With DFT (r2SCAN), we obtain for a Ga atom (bonded to 4 O; 3.59 Å from the defect) at two interstitial H from a split H2 (charge 0; as one H on metal and a hydroxyl; the metals nearest to either H are In at 1.9 Å, In at 2.4 Å, Ga at 2.4 Å, In at 2.5 Å and In at 2.9 Å) in amorphous InGaO_x (In/Ga = 3/1) (remark: not checked against measurements; a learned potential made the glass; with the core hole its sign may differ) an initial-state Ga 1s binding-energy shift (relative to its element's mean in the defect-free film) of -0.05 eV and an initial-state Ga 1s binding-energy shift (relative to the same atom without the defect) of -0.01 eV.

With DFT (r2SCAN), we obtain for a Ga atom (bonded to 4 O; to 5 O without the defect; 2.10 Å from the defect) at an O vacancy (charge 0; the missing O was bonded to 2 In and 2 Ga; nearest metals In at 1.9 Å, Ga at 2.1 Å, Ga at 2.2 Å, In at 2.4 Å and Zn at 2.9 Å) in a-InGaZnO (In:Ga:Zn = 2:1:2) (remark: not checked against measurements; a learned potential made the glass; it may ionize in a larger cell; with the core hole its sign may differ) an initial-state Ga 1s binding-energy shift (relative to its element's mean in the defect-free film) of 0.76 eV and an initial-state Ga 1s binding-energy shift (relative to the same atom without the defect) of 0.36 eV.

Calculations on a Ga atom (bonded to 4 O; 3.35 Å from the defect) at interstitial H (charge -1; as H on metal; nearest metals Ga at 1.6 Å, Zn at 2.3 Å, Zn at 2.4 Å, Ga at 2.7 Å and Zn at 3.1 Å) in a-InGaZnO (In:Ga:Zn = 1:3:2) with DFT (r2SCAN) (remark: not checked against measurements; a learned potential made the glass; usually not the lowest form at this charge; without the cell's charged background, about 0.2 eV higher per unit of positive charge; with the core hole its sign may differ) yield an initial-state Ga 1s binding-energy shift (relative to its element's mean in the defect-free film) of 0.00 eV and an initial-state Ga 1s binding-energy shift (relative to the same atom without the defect) of 0.06 eV.

With DFT (r2SCAN), we obtain for a Ga atom (bonded to 5 O; 3.98 Å from the defect) at an O vacancy holding one H (charge -1; as H on metal; the missing O was bonded to 2 Ga and 1 Zn; nearest metals Ga at 1.5 Å, Ga at 1.5 Å, Zn at 2.1 Å, Zn at 3.5 Å and Zn at 3.6 Å) in a-InGaZnO (In:Ga:Zn = 1:4:1) (remark: not checked against measurements; a learned potential made the glass; metals trap two of the electrons, and in HSE06 such forms are almost never as stable as charge +1; without the cell's charged background, about 0.2 eV higher per unit of positive charge; with the core hole its sign may differ) an initial-state Ga 1s binding-energy shift (relative to its element's mean in the defect-free film) of 0.41 eV and an initial-state Ga 1s binding-energy shift (relative to the same atom without the defect) of 0.04 eV.

With DFT (r2SCAN), we obtain for a Ga atom (bonded to 4 O; 1.83 Å from the defect) at an O vacancy (charge +2; the missing O was bonded to 2 Ga and 1 Zn; nearest metals Ga at 1.8 Å, Zn at 1.9 Å, Ga at 2.7 Å, In at 3.1 Å and Zn at 3.1 Å) in amorphous In-Ga-Zn oxide (In:Ga:Zn = 1:3:6) (remark: not checked against measurements; a learned potential made the glass; without the cell's charged background, about 0.2 eV higher per unit of positive charge; with the core hole its sign may differ) an initial-state Ga 1s binding-energy shift (relative to its element's mean in the defect-free film) of 0.04 eV and an initial-state Ga 1s binding-energy shift (relative to the same atom without the defect) of -0.01 eV.

With DFT (r2SCAN), we obtain for a Ga atom (bonded to 4 O; 3.82 Å from the defect) at an O vacancy holding one H (charge +1; as H on metal; the missing O was bonded to 3 Ga; nearest metals Ga at 1.9 Å, Ga at 2.4 Å, Ga at 2.8 Å, Zn at 2.9 Å and Zn at 3.4 Å) in amorphous GaZnO_x (Ga/Zn = 1/1) (remark: not checked against measurements; a learned potential made the glass; without the cell's charged background, about 0.2 eV higher per unit of positive charge; with the core hole its sign may differ) an initial-state Ga 1s binding-energy shift (relative to its element's mean in the defect-free film) of 0.27 eV and an initial-state Ga 1s binding-energy shift (relative to the same atom without the defect) of 0.11 eV.

Calculations on a Ga atom (bonded to 5 O; to 4 O without the defect; 3.77 Å from the defect) at an O vacancy (charge 0; the missing O was bonded to 2 Ga and 1 Zn; nearest metals Ga at 1.5 Å, Ga at 1.6 Å, Zn at 2.4 Å, Zn at 3.1 Å and Ga at 3.2 Å) in amorphous GaZnO_x (Ga/Zn = 2/1) with DFT (r2SCAN) (remark: not checked against measurements; a learned potential made the glass; with the core hole its sign may differ) yield an initial-state Ga 1s binding-energy shift (relative to its element's mean in the defect-free film) of -0.35 eV and an initial-state Ga 1s binding-energy shift (relative to the same atom without the defect) of 0.10 eV.

With DFT (r2SCAN), we obtain for a Ga atom (with a share of the trapped electrons; neighbours O at 1.86, 1.87 and 1.89 Å; nearest metal In at 2.53 Å; 1.68 Å from the defect) at an O vacancy holding one H (charge -1; as H on metal; the missing O was bonded to 2 In and 1 Ga; nearest metals Ga at 1.7 Å, In at 1.8 Å, In at 2.2 Å, Ga at 3.1 Å and Ga at 3.4 Å) in a-InGaZnO (In:Ga:Zn = 3:2:1) (remark: not checked against measurements; a learned potential made the glass; it may ionize in a larger cell; metals trap two of the electrons, and in HSE06 such forms are almost never as stable as charge +1; without the cell's charged background, about 0.2 eV higher per unit of positive charge; with the core hole its sign may differ) an initial-state Ga 1s binding-energy shift (relative to its element's mean in the defect-free film) of -0.22 eV and an initial-state Ga 1s binding-energy shift (relative to the same atom without the defect) of -0.17 eV.

With DFT (r2SCAN), we obtain for a Ga atom (bonded to 4 O; 3.39 Å from the defect) (the lower in shift of 2 such) at interstitial H (charge -1; as a hydroxyl; nearest metals Ga at 2.4 Å, Ga at 2.6 Å, Ga at 3.0 Å, Ga at 3.4 Å and Ga at 3.4 Å) in amorphous-phase Ga$_2$O$_3$ (remark: not checked against measurements; a learned potential made the glass; metals trap two of the electrons; includes a lasting rearrangement of the glass; without the cell's charged background, about 0.2 eV higher per unit of positive charge; with the core hole its sign may differ) an initial-state Ga 1s binding-energy shift (relative to its element's mean in the defect-free film) of -0.11 eV and an initial-state Ga 1s binding-energy shift (relative to the same atom without the defect) of -0.02 eV.

Calculations on a Ga atom (neighbours O at 1.84, 1.92 and 2.02 Å; H at 1.58 Å; nearest metal Ga at 2.89 Å; 1.58 Å from the defect) at an O vacancy holding one H (charge -1; as H on metal; the missing O was bonded to 3 Ga; nearest metals Ga at 2.0 Å, Ga at 2.2 Å, Ga at 2.2 Å, Ga at 3.4 Å and In at 3.5 Å) in amorphous In-Ga oxide (In:Ga = 1:5) with DFT (r2SCAN) (remark: not checked against measurements; a learned potential made the glass; it may ionize in a larger cell; metals trap two of the electrons, and in HSE06 such forms are almost never as stable as charge +1; without the cell's charged background, about 0.2 eV higher per unit of positive charge; with the core hole its sign may differ) yield an initial-state Ga 1s binding-energy shift (relative to its element's mean in the defect-free film) of 0.21 eV and an initial-state Ga 1s binding-energy shift (relative to the same atom without the defect) of -0.10 eV.

Calculations on a Ga atom (bonded to 4 O; 3.81 Å from the defect) at an O vacancy (charge +2; the missing O was bonded to 1 Ga and 2 Zn; nearest metals Zn at 2.1 Å, Zn at 2.3 Å, Ga at 2.9 Å, Zn at 3.1 Å and Zn at 3.2 Å) in amorphous In-Ga-Zn oxide (In:Ga:Zn = 1:1:4) with DFT (r2SCAN) (remark: not checked against measurements; a learned potential made the glass; without the cell's charged background, about 0.2 eV higher per unit of positive charge; with the core hole its sign may differ) yield an initial-state Ga 1s binding-energy shift (relative to its element's mean in the defect-free film) of 0.28 eV and an initial-state Ga 1s binding-energy shift (relative to the same atom without the defect) of 0.12 eV.

Calculations on a Ga atom (bonded to 4 O; 3.44 Å from the defect) at an O vacancy (charge 0; the missing O was bonded to 2 Ga and 1 Zn; nearest metals Zn at 1.5 Å, Ga at 1.9 Å, Ga at 2.4 Å, Zn at 3.2 Å and Zn at 3.4 Å) in amorphous GaZnO_x (Ga/Zn = 1/2) with DFT (r2SCAN) (remark: not checked against measurements; a learned potential made the glass; with the core hole its sign may differ) yield an initial-state Ga 1s binding-energy shift (relative to its element's mean in the defect-free film) of 0.24 eV and an initial-state Ga 1s binding-energy shift (relative to the same atom without the defect) of -0.10 eV.